At the DFT-r2SCAN level, a neutral Pd-on-vanadium antisite (Pd_V) in Pd4V3 in P6/mmm, no. 191 (simulation box of 28 atoms) shows a mean outward relaxation of the nearest neighbours around the defect of 0.059 Å and a largest host-atom relaxation distance of 0.071 Å. According to DFT-r2SCAN, a neutral Zr vacancy in ZrPd5Ga in P4/mmm (28-atom cell) has a mean outward relaxation of the nearest neighbours around the defect of -0.035 Å and a largest host-atom relaxation distance of 0.055 Å.